First-principles data

| Formula | Functional | Remark | Migration barrier of the W vacancy (along [001]) [eV] | Migration barrier of the W vacancy (along [3-50]) [eV] | Migration barrier of the W self-interstitial (along [001]) [eV] | Migration barrier of the W self-interstitial (along [3-50]) [eV] |
|---|---|---|---|---|---|---|
| W self-diffusion along the Σ17 (530)[001] symmetric tilt grain boundary in bcc W | r²SCAN | this method missed its lab check | 1.45 | 1.45 | 1.12 | 1.74 |